{"formula": "Ca2PdAu", "sg": "Fm-3m", "case": "(110) surface, 12.5 Å film", "xc": "HSE", "remark": "doubtful: it includes the strain energy of another functional's geometry", "surface energy per unit area [J/m^2]": 0.66}
{"formula": "monoclinic PdAu2Sn6", "sg": "C2/m", "xc": "GGA-PBEsol", "ΔHf [eV atom⁻¹]": -0.15}
{"formula": "hexagonal MnCoGe", "sg": "P-62m", "case": "(10-10) facet, 10.5-Å-thick slab", "xc": "r²SCAN", "N(E) within ~0.2 eV of EF [states/eV per atom]": 0.285, "spin polarisation near the Fermi level [%]": 33.73, "maximum spin magnetic moment on a single atom [μ_B]": 3.979}
{"formula": "hexagonal HfMoN2", "sg": "P-6m2", "case": "vanadium at the Mo position, doped with 12.5% vanadium", "xc": "r²SCAN", "lattice parameter a [Å]": 3.148, "c-axis lattice parameter [Å]": 10.21, "mean distance between the dopant and its 6 nearest neighbours [Å]": 2.155, "relative change in volume per atom [%]": -0.817}